First-principles data

DFT-PBEsol gives NiPdF6 (R-3) (magnetic configuration: parallel) a net magnetization of 0.25 μB/atom. Measurements on NiPdF6 (LiSbF6 type, R-3) find a saturation moment per atom of 0.177 μB (4.2 K, magnetization vs 1/H).

DFT (r2SCAN) predicts that NiMnTe2O8 (P-3m1) has a net magnetization of 0.25 μB/atom.